DFT results

SrB2Te4 [Cccm]
functional: PBEsol
ΔE$_{f}$: -0.3 eV per atom

ScPd$_{5}$S [#123]
functional: r2SCAN
ΔE$_{f}$: -0.6 eV per atom

Ti$_{3}$NbC$_{2}$N$_{2}$ [#25]
functional: PET-OMat-S (machine-learned potential)
ΔE$_{f}$: -0.8 eV per atom

K$_{2}$VI$_{3}$F [#71]
functional: AM05
ΔE$_{f}$: -1.5 eV per atom

CaAuGaAl$_{2}$ [#107]
functional: MS2
ΔE$_{f}$: -0.6 eV per atom

VTaP$_{2}$ [#44]
functional: PET-MAD-S 1.6 (machine-learned potential)
ΔE$_{f}$: -0.9 eV per atom

HfZrRh2P2 [R3m]
functional: LAK
ΔE$_{f}$: -1.1 eV per atom

Ba$_{2}$AsCl [#123]
functional: PET-MAD-S 1.6 (machine-learned potential)
ΔE$_{f}$: -2.0 eV per atom